Computed values

compound	symmetry	method	remark	result
HfVF6	Fm-3m	r2SCAN+U and HSE06	has imaginary modes	maximum polar-mode LO frequency ωLO 637 cm⁻¹
Tb3SiBr3	I4132	r²SCAN	-	superconducting critical temperature Tc at μ* = 0.10 without 4f magnetic moments 0.00 K; superconducting critical temperature Tc at μ* = 0.16 without 4f magnetic moments 0.00 K